We ran r2SCAN on an O atom (bonded to 1 In, 1 Ga and 1 Zn; 3.50 Å from the defect) at an O vacancy holding two H (charge 0; as two H on metals; the missing O was bonded to 1 Ga and 2 Zn; nearest metals Zn at 1.7 Å, Ga at 2.2 Å, Zn at 2.6 Å, Zn at 3.3 Å and Ga at 3.7 Å) in low-density a-InGaZnO4 (ρ = 5.53 g/cm³) (remark: such values missed their lab check; a learned potential made the glass; includes a lasting rearrangement of the glass) and found that its ¹⁷O C_Q is 4.94 MHz and its EFG asymmetry parameter η is 0.61.